Computed values

crystal  symmetry  case  method  remark  result
gas-phase reaction CH3Br → CH3 + Br  -  -  a collision-limit estimate on ωB97M(2)//PBE0-D3(BJ)  not checked against measurements  log10 of an upper bound on the high-pressure rate constant in s⁻¹ (200 °C) -15.8; log10 of an upper bound on the high-pressure rate constant in s⁻¹ (300 °C) -10.1; log10 of an upper bound on the high-pressure rate constant in s⁻¹ (400 °C) -6.1
InGaZnO₄ (amorphous, low density, 5.24 g/cm³)  -  O atom (bonded to 2 In and 1 Zn; 3.21 Å from the defect) at interstitial H (charge +1; as a hydroxyl; nearest metals Zn at 2.7 Å, Zn at 2.7 Å, Zn at 2.7 Å, Zn at 3.5 Å and In at 3.8 Å)  HSE06 on r²SCAN geometries  such values missed their lab check; a learned potential made the glass; the sign means little, as η is near 1  quadrupole coupling C_Q of ¹⁷O -4.92 MHz
nickel monosilicide  Pnma  MnP-type, b < a < c, uniaxial tension along [011], all other stress components relaxed  r²SCAN  this method missed its lab check; the structure may change to another form before the highest stress; the functionals may not fail in the same way; not well converged with the k-mesh, so an early peak may not be real  ratio of the ideal strength to the Young's modulus 0.069
amorphous SiO₂ surface bearing 4.1 OH groups per nm²  -  reaction C5H13O3Si* + H* → C5H14O3Si at a full inhibitor layer of trimethoxy(propyl)silane (bound by Si(nPr)(OMe)3 + H* → SiC5H13O2* + CH4O; 2.8 per nm²), supercell area of 1.45 nm²  optB88-vdW//r²SCAN+rVV10  r2SCAN+rVV10 missed its lab check on layers' densities and losses; a higher saddle may lie on the way; one patch of a glass that a learned potential made; the slab has a lower form  activation barrier 3.46 eV
gas-phase dissociative ionization e⁻ + Al(tBu) → Al⁺ + tBu + 2 e⁻  -  -  B2GP-PLYP-D3(BJ)//ωB97X-D3(BJ)  not checked against measurements  thermochemical threshold energy at 0 K 8.32 eV
gaseous CuF2⁺  -  triplet, cation of: copper difluoride  r²SCAN-D4//ωB97X-D3(BJ)  the singlet is spin-contaminated, so the true gap is probably about twice this; a ground state's spin is unsure; an electronic state is unsure  electronic energy of the singlet relative to the triplet 0.44 eV
3C-carborundum  F-43m  Na replacing C  r²SCAN with HSE06 band edges  -  highest stable charge 3 e; lowest stable charge 0.00 e
beta-gallia  C2/m  As replacing Ga, octahedral Ga site, neutral charge state, directionally averaged  PBEsol (partly with r²SCAN force constants) + T-matrix and Boltzmann transport  the same calculation in r2SCAN missed its lab check  lattice thermal conductivity at 300 K (1e17 defects/cm³) 17.0 W/(m K); lattice thermal conductivity at 300 K (1e18 defects/cm³) 16.9 W/(m K); lattice thermal conductivity at 300 K (1e19 defects/cm³) 16.8 W/(m K); lattice thermal conductivity at 300 K (1e20 defects/cm³) 15.4 W/(m K); lattice thermal conductivity at 300 K (1e21 defects/cm³) 10.5 W/(m K)
H2Se adsorbed on bare Ge(100), with buckled dimers (p(2×2))  -  coverage 0.78 per nm², intact  RPBE-D3//r²SCAN+rVV10  the same calculation in r2SCAN+rVV10 missed its lab check; at best metastable, as a reacted form is lower in r2SCAN+rVV10  adsorption energy (negative if bound) -0.71 eV
one added water molecule (whole or as two hydroxyls) in amorphous Ga-Zn oxide (Ga:Zn = 2:1)  -  at a site beside a void where it rests at charge 0 as two hydroxyls, with O bonded to Zn at 1.99 Å, Zn at 2.00 Å, Zn at 2.18 Å, and O bonded to Zn at 2.01 Å, Zn at 2.04 Å, Ga at 2.12 Å  HSE  a learned potential made the glass; not checked against measurements, and a related check on crystals missed; one site in one model  energy as two hydroxyls less that as the whole molecule -1.01 eV
the gas-phase dissociative ionization e⁻ + Mn(EtCp)2 → Mn(EtCp)⁺ + EtCp + 2 e⁻  -  -  ωB97M-V//ωB97X-D3(BJ)  not checked against measurements; a ground state's spin is unsure  thermochemical threshold energy at 0 K 9.55 eV
SiO₂/Si(001) (model 3)  -  Si atom (bonded to 1 F at 1.61 Å and 3 Si at 2.31 to 2.37 Å; bonded to the added F; 0.9 Å into the Si from the interface) at a Si dangling bond (backed by three Si, a centre of the Pb family) with added F (charge 0; 0.5 Å into the Si from the interface) in a stack  HSE  one small model of the interface  intrinsic-atomic-orbital (IAO) charge of Si (ground state) 0.58 e